Simulation summary

Crystal & Symmetry & System & Theory & Remark & Result \\
\hline
Cs2InBr5 & P4/mmm & - & GGA-PBEsol & doubtful & hole effective mass m$_h$* harmonically averaged over directions 1.117 m₀ \\
Rb3AlF6 & I4/m & - & rev-vdW-DF2 & doubtful & hole effective mass m$_h$* harmonically averaged over directions 8.814 m₀ \\
Rb$_3$NbO$_4$ & I$\bar{4}$2m & +4.5% biaxial strain in (100), no Poisson relaxation & GGA-PBEsol & doubtful & hole effective mass m$_h$* harmonically averaged over directions 4.245 m₀ \\
In$_4$Ga$_2$Se$_5$S & P3m1 & P = 6 GPa & r²SCAN+D3(BJ) & - & hole effective mass m$_h$* harmonically averaged over directions 0.252 m₀ \\
Mo$_2$S$_2$SeTe & - & 2D sheet, +2.4% in-plane biaxial strain & HSE12s & doubtful & hole effective mass m$_h$* harmonically averaged over directions 2.638 m₀ \\
Ca$_2$ZrSnS$_6$ & P2$_1$/c & - & GLLB-SC & - & hole effective mass m$_h$* harmonically averaged over directions 0.693 m₀ \\
Ga$_2$Al$_4$P$_3$As$_3$ & Pm & -1.5% biaxial strain in (001), no Poisson relaxation & GGA-PBEsol & - & hole effective mass m$_h$* harmonically averaged over directions 0.258 m₀; strain energy 6.213 meV atom⁻¹; average in-plane stress (σ$_{xx}$ + σ$_{yy}$)/2 (tensile > 0) -3.105 GPa \\
TeAsBr & C2/m & lattice fixed to that of TeAsI & MGGAC & doubtful & hole effective mass m$_h$* harmonically averaged over directions 1.006 m₀ \\